DFT results

| compound | system | functional | remark | ²⁹Si Fermi contact term [MHz] | silicon-29 dipolar hyperfine coupling constant (A∥ − A_iso)/2 [MHz] |
|---|---|---|---|---|---|
| low quartz (silica) | oxygen vacancy complexed with hafnium incorporated on the silicon sublattice, charge -1, spin 1/2, about C1 symmetry, nucleus: Si with 4 O at 1.58 to 1.63 Å, 3.23 Å from the atom with the most spin | HSE06 | a lower, rearranged state exists; the isotropic part lacks core polarization | -12.3 | -0.86 |